Calculated properties

Formula  Symmetry  Theory  Result
orthorhombic La2S2Te  Immm  r²SCAN  heat of formation -2.29 eV per atom
rhombohedral Sc4Te3  R-3m  r2SCAN+rVV10  heat of formation -1.06 eV per atom
low-pressure magnesium boron nitride  -  HSE  calculated band gap 2.59 eV
Sr2CdP2  Cmc21  GGA-PBEsol  lowest zone-centre optic mode frequency (negative when imaginary) 74.96 1/cm